freestanding 6-cation-layer (001) slab cleaved from bulk C2/m β-Ga2O3, indexed on a 12.2 × 3.0 × 5.8 Å cell, 2×1 cell, with 1 × (O added as a peroxide) on each face per 37 Å² cell | r²SCAN+rVV10 (remark: not checked against measurements; rough) | energy of a triplet state above the singlet 3.1 eV